Ti3ZnCo2 (P4/mmm) was studied in r2SCAN (remark: without LO-TO splitting), where its highest-frequency Γ mode without LO–TO splitting equals 313 cm^-1.
Within WC, W2MnRu (Fm-3m) is found to have a calculated E_gap of 0.00 eV.
CaFe2Al3 (P4/mmm) (+2.25% shear strain between [110] and [001]) was studied in PBEsol (remark: doubtful: it relaxed to a cell whose proportions differ from the given one's by over 8%), where its lowest zone-center optical phonon frequency (negative if imaginary) equals 139.3 cm^-1.
HfZrSnSe6 (R3) was studied in r²SCAN+D3(BJ), where its volumetric mass density equals 6.119 g cm⁻³, its mean nearest-neighbour (NN) spacing equals 2.683 Å, its a-axis lattice constant equals 6.576 Å, its cell length c equals 18.75 Å, its average distance from Sn to its 6 nearest neighbors equals 2.713 Å and its average distance from Zr to its 6 nearest neighbors equals 2.701 Å.
AgF2H (P63/mmc) was studied in HSE06, where its calculated direct gap Eg,dir equals 3.596 eV.
Within r2SCAN, ZrNi2Sn (Fm-3m) (cell parameters taken from NbNi2Sn) is found to have a mean nearest-neighbour (NN) spacing of 2.663 Å and a mean bond length between the Zr site and its 8 nearest neighbours of 2.663 Å.
RhPt2Zn (Cmmm) was studied in HSEsol, where its lowest zone-center optical phonon frequency (negative if imaginary) equals 74.40 cm^-1.
InAl5As3P3 (P3m1) was studied in rMGGAC, where its calculated E_gap equals 1.30 eV.
Within HISS, Si4S7O (P1) (on the lattice of Ge4S7O) is found to have a calculated E_gap of 4.30 eV.
Within HSE06, MgTlBiCl6 (P312) (ε_biax = -1.2% in the (11-20) plane) is found to have a calculated E_gap of 4.56 eV.
SbInSe2 (R3m) (cell parameters taken from AlInSe2) was studied in LDA, where its density of states within about 0.2 eV of the Fermi energy equals 0.259 states/eV per atom and its average vF equals 7.668 10⁵ m/s.
Zn7Se5Te2 (R3m) was studied in PBEsol (remark: doubtful), where its lattice contribution to the c-axis thermal conductivity at room temperature equals 9.030 W m-1 K-1.
Within r2SCAN, Ga4Al2As3P3 (P3m1) is found to have a lowest zone-center optical phonon frequency (negative if imaginary) of 45.44 cm^-1, a directionally averaged lattice thermal conductivity κL at room temperature of 40.58 W m-1 K-1, a lattice thermal conductivity κ⊥ (normal to c) at room temperature of 47.13 W m-1 K-1 and a mean phonon thermal conductivity κph at room temperature, excluding phonon-isotope scattering of 41.62 W m-1 K-1.
Within r²SCAN+rVV10, RuPd3 (Pm-3m) is found to have a volume per atom of 14.3 A^3/atom.
Within HSE06, Li2MgBr4 (Cmmm) (+0.75% shear, axes [100] and [001]) is found to have a calculated E_gap of 5.83 eV.
BeZn3Te4 (P-43m) (ε_biax = +0.75% in the (111) plane) was studied in SevenNet-l3i5 (machine-learned potential), where its E_strain equals 0.972 meV/atom and its direction-averaged in-plane stress σip (positive for tension) equals 0.732 GPa.